crystal  case  functional  remark  transition-state destabilisation relative to the clean surface, both energies referenced to the gas (positive = less stable) [eV]
reaction HCOOH* → HCO* + OH* on Ru(0001) precovered with 1.3 hfac per nm²  1.59 nm² cell, hfac: hexafluoroacetylacetonate  RPBE//rev-vdW-DF2  the clean surface's cell may differ in width  0.03